Computed values

Crystal & Symmetry & System & Functional & Result \\
\hline
NiCaSi$_{2}$O$_{6}$ clinopyroxene & - & - & r2SCAN+U & E$_{f}$ -2.88 eV atom⁻¹ \\
Co$_{2}$YB$_{2}$C & I4/mmm & - & PBEsol & calculated E$_{gap}$ 0.00 eV \\
Co$_{4}$Mn$_{3}$Ge & I4/mmm & - & r2SCAN+DMFT at 600 K with a fixed double counting, paramagnetic, with an assumed rate for phonons & ρ(T = 600 K) calculated within DMFT 173 μΩ-cm; thermopower S (DMFT, PM phase, 600 K) 10 uV/K \\
monoclinic Ni$_{3}$Se$_{4}$ & - & - & r2SCAN & elastic shear modulus 37 GPa; Young's modulus 97 GPa \\
La$_{4}$As$_{3}$S & Cmmm & element: S & r2SCAN, harmonic & single-axis r.m.s. atomic displacement √⟨u²⟩ of S at T = 298 K (r2SCAN meta-GGA) 0.091 Å \\
TeSO$_{5}$ & P$\bar{1}$ & (101) face & r2SCAN & surface energy 0.20 J/m² \\
GaZn$_{2}$Mo & P4/mmm & - & r2SCAN & average volume per atom 14.3 Å³/atom \\
Y$_{2}$GeP & Cmcm & (111) face & r2SCAN & work function Φ 3.54 eV \\
CoMo$_{5}$Ta$_{6}$ & Immm & - & r2SCAN & magnetic moment per atom 0.00 μB/atom \\
ScB$_{3}$O$_{6}$ & C2 & - & r2SCAN & magnetic moment per atom 0.00 μB/atom \\
VBaTlO$_{4}$ & Pnma & - & r2SCAN & theoretical density 6.21 g/cm^3; signed distance to the hull of all other phases (positive above) -6 meV/atom; atomization energy per atom 5.47 eV atom⁻¹ \\
Ir$_{2}$Zr$_{3}$Dy & Pmc2$_{1}$ & - & r2SCAN & average volume per atom 21.3 Å³/atom \\